Simulation summary

formula  system  theory  remark  H/D diffusivity ratio, DH/DD, at 100 °C  H/D diffusivity ratio, DH/DD, at 200 °C  H/D diffusivity ratio, DH/DD, at 300 °C  H/D diffusivity ratio, DH/DD, at 400 °C
interstitial H in a non-crystalline In-Sn-Zn mixed oxide (In:Sn:Zn = 1:1:1 by moles of metal)  150-atom supercell, sample 6  r2SCAN + transition-state theory  a learned potential made the glass; not checked against measurements  2.1  1.9  1.7  1.6